{"formula": "TiNb5C3", "sg": "R3", "xc": "HSE12", "density of states within about 0.4 eV of the Fermi level [states/eV per atom]": 0.363}
{"formula": "ZrF4 (zirconium fluoride)", "sg": "Ccce, no. 68", "case": "free-standing 2D crystal, 2 ML", "xc": "r2SCAN+D3(BJ)-ATM", "cleavage energy [J/m²]": 0.20}
{"formula": "ordered Zr0.2Ti0.8", "sg": "I4/m, no. 87", "case": "(101) facet, 10.5 Å thick film", "xc": "GGA-PBEsol", "calculated band gap [eV]": 0.00}
{"formula": "HgZn4STe4", "sg": "Cm, no. 8", "case": "neutral Zn monovacancy (next to 1 S), 30-atom supercell, referenced to the pure elements", "xc": "r2SCAN+SOC", "remark": "doubtful: it includes the strain energy of another functional's geometry", "formation energy [eV]": 2.58}
{"formula": "BaMgLaBiO5", "sg": "Imm2, no. 44", "xc": "optPBE-vdW", "formation energy [eV per atom]": -2.69}
{"formula": "Ba3Nb2CrO9 (barium niobium chromium oxide)", "sg": "P-3m1, no. 164", "xc": "HSE", "calculated band gap [eV]": 0.00}
{"formula": "La2Sb (lanthanum antimonide)", "sg": "P4/nmm, no. 129", "case": "(101) facet, 16.4 Å thick film", "xc": "mBEEF", "remark": "doubtful: it includes the strain energy of another functional's geometry", "surface energy [J/m²]": 0.88}
{"formula": "Y5Cu4Ga intermetallic", "sg": "P4/mmm, no. 123", "xc": "r²SCAN", "lattice constant a [Å]": 3.482, "lattice constant c [Å]": 17.47}
{"formula": "AuSn2Bi intermetallic", "sg": "R3m, no. 160", "case": "(11-20) facet, 6.4 Å thick film", "xc": "WC", "remark": "doubtful", "density of states within about 0.2 eV of the Fermi level [states/eV per atom]": 0.470}
{"formula": "LaZnF5 (lanthanum zinc fluoride)", "sg": "C2/c, no. 15", "case": "neutral O interstitial, 28-site supercell", "xc": "N12-SX", "calculated widest gap near the Fermi level [eV]": 6.240, "calculated gap between filled and empty levels [eV]": 6.240}
{"formula": "CaCu2Zn2", "sg": "I4/mmm", "case": "neutral Cu interstitial, 25-atom cell, from the pure elements", "xc": "GGA-PBEsol", "formation energy [eV]": 0.93}
{"formula": "Cu2HgGeSSe3", "sg": "Cm, no. 8", "case": "(010) facet, 12.1 Å thick film", "xc": "r²SCAN", "ionization potential [eV]": 5.50}